First-principles data

SiH2I* → SiHI* + H* on Si/Ti-terminated Ti5Si3(0001) / RPBE//rev-vdW-DF2 (remark: the program warned about an electronic state) / activation energy from the adsorbed reactant 0.50 eV
the reaction SiF2I2* → SiF2I* + I* on Ni/Si-terminated NiSi(010) (axes b < a < c) / RPBE//rev-vdW-DF2 (remark: the reactant is unbound in this method, so this means little) / activation energy from the adsorbed reactant 0.19 eV
reaction NiCpN* → Ni(Cp)* + N* on Al-terminated Ni2Al3(10-11) / RPBE//rev-vdW-DF2 / activation energy from the adsorbed reactant 0.33 eV
Pt(CH3)2(CO)2* → Pt(CH2)(CH3)(CO)2* + H* on Si-terminated PtSi(011) (b < a < c) with 15.8 Si nm⁻² preadsorbed, 1.58 nm² of surface per periodic cell / RPBE//rev-vdW-DF2 (remark: the surface itself rearranges; the search may have missed a lower arrangement of the layer; a lower path, on which other bonds change too, may exist) / activation energy from the adsorbed reactant 1.56 eV / transition-state energy relative to the gas-phase reactant 1.58 eV
CH3OH* → CH3* + OH* on CH2CHCH2-precovered Ir(111) (2.9 CH2CHCH2/nm²), 1.03 nm² of surface per periodic cell / r2SCAN+rVV10//rev-vdW-DF2 (remark: the same calculation in rev-vdW-DF2 missed its lab check on clean surfaces' barriers; the program warned about an electronic state; a lower path, on which other bonds change too, may exist) / activation energy from the adsorbed reactant 1.95 eV / ETS − E(separately adsorbed products) 2.31 eV / transition-state energy relative to the gas-phase reactant 1.34 eV
reaction Al(N(CH3)2)(Me-amd)* → Al(Me-amd)* + N(CH3)2* on Al-terminated NiAl(100), Me-amd: N,N'-dimethylacetamidinate / optB88-vdW//rev-vdW-DF2 (remark: the same calculation in rev-vdW-DF2 missed its lab check) / activation energy from the adsorbed reactant 0.83 eV
SiHCl3(a) → SiHCl2(a) + Cl(a) on Si-terminated TaSi2(10-12) predosed to a coverage of 7.9 Br atoms/nm², 1.53 nm² of surface per periodic cell / optB88-vdW//rev-vdW-DF2 (remark: the same calculation in rev-vdW-DF2 missed its lab check on clean surfaces' barriers; the surface itself rearranges; the layer has a lower arrangement that the search missed; the layer rearranges into a higher form than its reference, and a lower one may exist; may include a further rebuilding of the surface; only an estimate, as no saddle converged) / activation energy from the adsorbed reactant 2.48 eV
reaction SiH3CH3* → CH3* + SiH3* on Si-terminated MnP-type RhSi(011) (axes b < a < c) precovered with 4.4 CH2CHCH2 per nm², 1.58 nm² of surface per periodic cell / r2SCAN+rVV10//rev-vdW-DF2 (remark: the same calculation in rev-vdW-DF2 missed its lab check on clean surfaces' barriers; the barrier may be too high, as the path starts above the reactants' lowest state; the layer rearranges into a higher form than its reference, and a lower one may exist) / activation energy from the adsorbed reactant 4.21 eV / transition-state energy relative to the gas-phase reactant 3.90 eV
HCHO* → CH2* + O* on Al/Ru-terminated RuAl(110) / optB88-vdW//rev-vdW-DF2 (remark: the same calculation in rev-vdW-DF2 missed its lab check) / activation energy from the adsorbed reactant 0.66 eV / transition-state energy relative to the gas-phase reactant -0.97 eV
reaction MoCp(CO)2(NO)* → MoCp(CO)2* + NO* on Mo(110) precovered with 9.1 NH per nm², 1.75 nm² of surface per periodic cell / rev-vdW-DF2 (remark: this method missed its lab check on clean surfaces' barriers; the layer has a lower arrangement that the search missed; the layer rearranges into a higher form than its reference, and a lower one may exist) / activation energy from the adsorbed reactant 0.86 eV / transition-state energy relative to the gas-phase reactant -4.32 eV / transition-state energy relative to that on the clean surface, both referenced to the gas phase 1.31 eV
CH3CNC(CH2)CH2* → CH2C(CH2)NCCH2* + H* on Co/Si-terminated CoSi2(110) / r2SCAN+rVV10//rev-vdW-DF2 (remark: the same calculation in rev-vdW-DF2 missed its lab check; the surface itself rearranges) / activation energy from the adsorbed reactant 0.51 eV
the reaction SiHCl3* → SiHCl2* + Cl* on Co/Si-terminated CoSi(100) precovered with 4.3 PF3 per nm², 1.17 nm² cell / rev-vdW-DF2 (remark: this method missed its lab check on clean surfaces' barriers; an adsorbed state may be short-lived; the saddle has no imaginary mode on a rigid slab; an earlier saddle may be higher) / activation energy from the adsorbed reactant 1.35 eV
dissociation of SiH3CH3* into CH3* and SiH3* on the Si-terminated NbSi2(10-12) slab precovered by N(CH3)2 at 3.9 per nm², 1.53 nm² of surface per periodic cell / r2SCAN+rVV10//rev-vdW-DF2 (remark: the same calculation in rev-vdW-DF2 missed its lab check on clean surfaces' barriers; an adsorbed state may be short-lived; the surface itself rearranges; the layer rearranges into a higher form than its reference, and a lower one may exist) / activation energy from the adsorbed reactant 1.94 eV
reaction Zr(C2H4)Cp2Cl* → ZrCp2Cl* + C2H4* on Al-terminated D023-ZrAl3(110) / RPBE//rev-vdW-DF2 (remark: a lower path, on which other bonds change too, may exist; the barrier may be far too high, as the path may not begin at the reactant's lowest pose) / activation energy from the adsorbed reactant 0.91 eV
the reaction (CH3)2NNH2* → CH3N(CH2)NH2* + H* on Rh(111) precovered with 7.9 NH per nm², 1.01 nm² cell / RPBE//rev-vdW-DF2 (remark: the barrier may be too high, as the path starts above the reactants' lowest state) / activation energy from the adsorbed reactant 2.00 eV / transition-state energy relative to the gas-phase reactant 2.03 eV
reaction W(CH3)6* → W(CH2)(CH3)5* + H* on Si-terminated tetragonal WSi2(112) precovered with 3.2 N(CH3)2 per nm², 1.24 nm² of surface per periodic cell / r2SCAN+rVV10//rev-vdW-DF2 (remark: the same calculation in rev-vdW-DF2 missed its lab check on clean surfaces' barriers) / activation energy from the adsorbed reactant 1.56 eV / transition-state energy relative to the gas-phase reactant 0.90 eV